First-principles data

mBEEF run on TaPt2S3Te2Se (Cm) (remark: doubtful: it includes the strain energy of another functional's geometry) finished: energy of mixing from TaPt2S3Se3 and TaPt2S3Te3 in the Cm structure = -14.06 meV/atom
mBEEF run on monoclinic TaPt2S3TeSe2 (No. 8) (remark: doubtful: it includes the strain energy of another functional's geometry) finished: energy of mixing from TaPt2S3Se3 and TaPt2S3Te3 in the Cm structure = -36.18 meV/atom